First-principles data

formula; symmetry; method; result
rhombohedral InPd₃Sb₈; R3̄; r2SCAN+rVV10; "electrons per atom (filled shells, Pd 4d) 9.2; band centre from the Fermi level (filled shells, Pd 4d) -3.88 eV; electrons per atom (filled shells, In 5s) 1.2; band centre from the Fermi level (filled shells, In 5s) -6.03 eV; electrons per atom (filled shells, In 5p) 2.1; electrons per atom (filled shells, Sb 5s) 1.7"
Li2CaZrS4; P2/m; r2SCAN meta-GGA; "mean Bader charge (Li) 0.91 e; mean Bader charge (Ca) 1.48 e; mean Bader charge (Zr) 2.22 e; mean Bader charge (S) -1.38 e"